{"compound": "tetragonal ordered In0.5Al0.5Sb0.25As0.75", "space_group": "P-4m2", "method": "PBEsol+D3(BJ)-ATM", "volume per atom [Å³ per atom]": 26.0}
{"compound": "hexagonal Ag3Ru", "space_group": "P-6m2", "method": "BEEF-vdW", "remark": "doubtful", "E_form [eV/atom]": 0.31}
{"compound": "GaAl3As3Sb", "space_group": "Cm", "system": "-1.5% biaxial strain in the (100) plane", "method": "WC", "volume per atom [Å³ per atom]": 24.2}
{"compound": "hexagonal CuYP", "space_group": "P-62m", "method": "PET-OMat-S (machine-learned potential)", "lowest ω_opt(Γ) (< 0 if imaginary) [1/cm]": 57.12}
{"compound": "trigonal Hg4Zn2STe5", "space_group": "P3m1", "method": "Stillinger-Weber (force field)", "lowest ω_opt(Γ) (< 0 if imaginary) [1/cm]": 20.89}
{"compound": "InGa2AlN2As2", "space_group": "Cm", "method": "r2SCAN", "average distance from the N site to its 4 nearest neighbors [Å]": 2.059}
{"compound": "triclinic InSb2Te", "space_group": "P-1", "method": "PBEsol", "volume per atom [Å³ per atom]": 29.4}
{"compound": "AgNi2Ga", "space_group": "P4/mmm", "method": "optB88-vdW", "electronic density of states near the Fermi level (within about 0.2 eV) [states/eV per atom]": 0.314}
{"compound": "NiAs-type ScTe", "space_group": "P63/mmc", "system": "-2% biaxial strain in the (11-20) plane", "method": "LDA", "electronic density of states near the Fermi level (within about 0.2 eV) [states/eV per atom]": 0.767, "E(ε) − E(0) [meV atom⁻¹]": 8.071, "mean in-plane stress σ∥ (positive = tensile) [GPa]": -2.634}
{"compound": "tetragonal Cd2InTlF4Cl2", "space_group": "I4mm", "system": "at 1 GPa", "method": "PBEsol", "volume per atom [Å³ per atom]": 20.3}
{"compound": "cubic PdRuSi", "space_group": "F-43m", "method": "PET-OMat-S (machine-learned potential)", "remark": "without LO-TO splitting", "highest phonon wavenumber at q = 0 (without LO–TO splitting) [1/cm]": 357}
{"compound": "orthorhombic ordered W0.5Mo0.5Pt", "space_group": "Pmmm", "system": "on the lattice of WMoRh2", "method": "LDA (VWN)", "remark": "doubtful", "average electron speed at the Fermi level [10⁵ m/s]": 3.459}
{"compound": "tetragonal InRhTi4", "space_group": "P4/mmm", "method": "MACE-MPA-0 (machine-learned potential)", "incompressibility [GPa]": 126}
{"compound": "half-Heusler PtTiGe", "system": "+1.5% biaxial strain in the (110) plane", "method": "DSH+SOC", "calculated direct band gap [eV]": 2.207}
{"compound": "hexagonal GaTa2ZrC2", "space_group": "P6_3mc", "method": "r2SCAN", "calculated energy gap [eV]": 0.00}
{"compound": "hexagonal LiKS", "space_group": "P6_3/mmc", "method": "PBEsol", "E_form [eV/atom]": -1.21}
{"compound": "RuO2", "space_group": "Pa-3", "method": "r2SCAN", "incompressibility [GPa]": 311, "lab value": "bulk modulus = 399 GPa (cubic Pa-3)"}
{"compound": "VGe2", "space_group": "I4/mmm", "method": "rSCAN", "remark": "doubtful: it includes the strain energy of another functional's geometry", "E_form [eV/atom]": -0.09}
{"compound": "BaCdOTe", "space_group": "P63mc", "method": "PBEsol+D3", "remark": "doubtful: it includes the strain energy of another functional's geometry", "E_form [eV/atom]": -1.53}
{"compound": "orthorhombic AuRhIr2Ba2B4", "space_group": "C222", "method": "rev-vdW-DF2", "calculated energy gap [eV]": 0.00}
{"compound": "CsScHgBr6", "space_group": "P312", "system": "at 1 GPa", "method": "HSE06", "calculated energy gap [eV]": 3.18}
{"compound": "monoclinic Mo3Si4Ge2", "space_group": "C2", "method": "HISS", "calculated energy gap [eV]": 0.57}
{"compound": "tetragonal Al2GaBN4", "space_group": "I-42m", "system": "-1% biaxial strain in the (001) plane", "method": "r2SCANh", "calculated energy gap [eV]": 4.43}
{"compound": "tetragonal VNbF6", "space_group": "I4/mmm", "system": "+0.5% uniaxial strain along [110]", "method": "CHGNet 0.3.0 (machine-learned potential)", "maximum phonon frequency at Γ (simulation cell) [1/cm]": 452.2, "E(ε) − E(0) [meV atom⁻¹]": 0.196, "uniaxial normal stress (compression negative) [GPa]": 0.732}